* Cs3La2TbS6 in C2/m: r2SCAN+rVV10 nearest neighbours (Tb–S) 2.79 Å, nearest neighbours (La–S) 2.91 Å, nearest neighbours (Cs–S) 3.48 Å
* cubic SrPdH<sub>3</sub> in Pm-3m: DFT (r2SCAN) nearest neighbours (Pd–H) 1.91 Å, nearest neighbours (Sr–H) 2.70 Å
* CoFe2F8 in I-42m: r2SCAN+U nearest neighbours (Fe–F) 1.89 Å, nearest neighbours (Co–F) 1.99 Å
* monoclinic V<sub>2</sub>Te<sub>2</sub>O<sub>9</sub> in P2<sub>1</sub>/c: DFT (r2SCAN) nearest neighbours (V–O) 1.58 Å, nearest neighbours (Te–O) 1.88 Å
* YPdAs in P-62m: DFT (r2SCAN) nearest neighbours (Pd–As) 2.63 Å, nearest neighbours (Y–As) 2.85 Å
* orthorhombic CoNi<sub>5</sub> in Amm2: DFT (r2SCAN) nearest neighbours (Co–Co) 2.45 Å, nearest neighbours (Ni–Ni) 2.45 Å
* cubic MgAg<sub>4</sub>Bi in F-43m: DFT (r2SCAN) nearest neighbours (Ag–Ag) 2.77 Å, nearest neighbours (Ag–Bi) 3.27 Å, nearest neighbours (Mg–Ag) 3.27 Å
* orthorhombic Ca<sub>5</sub>MgAu<sub>6</sub> in Immm: DFT (r2SCAN) nearest neighbours (Mg–Au) 2.89 Å, nearest neighbours (Ca–Au) 3.03 Å
* monoclinic Y<sub>3</sub>AuGe<sub>3</sub> in C2/m: DFT (r2SCAN) nearest neighbours (Au–Ge) 2.58 Å, nearest neighbours (Ge–Ge) 2.58 Å, nearest neighbours (Y–Ge) 2.96 Å
* Mg2Am3Sb3O14 in R-3m: DFT (r2SCAN) nearest neighbours (Sb–O) 1.94 Å, nearest neighbours (Mg–O) 1.99 Å, nearest neighbours (Am–O) 2.33 Å
* tetragonal NbRu: DFT (r2SCAN) nearest neighbours (Nb–Ru) 2.74 Å
* hexagonal YZnGa in P-6m2: DFT (r2SCAN) nearest neighbours (Zn–Ga) 2.51 Å, nearest neighbours (Y–Ga) 3.11 Å
* tetragonal Zr<sub>4</sub>ZnAl in I422: DFT (r2SCAN) nearest neighbours (Zn–Al) 2.49 Å, nearest neighbours (Zr–Zn) 2.94 Å
* NaZnRhF6 in P-31c: DFT (r2SCAN) nearest neighbours (Rh–F) 1.99 Å, nearest neighbours (Zn–F) 2.04 Å, nearest neighbours (Na–F) 2.30 Å
* triclinic Li<sub>5</sub>Nb<sub>6</sub>O<sub>18</sub> in P1: DFT (r2SCAN) nearest neighbours (Nb–O) 1.84 Å, nearest neighbours (Li–O) 1.97 Å
* trigonal Ba<sub>6</sub>Pt<sub>2</sub>Zn in P-31m: DFT (r2SCAN) nearest neighbours (Ba–Pt) 3.14 Å, nearest neighbours (Ba–Zn) 3.47 Å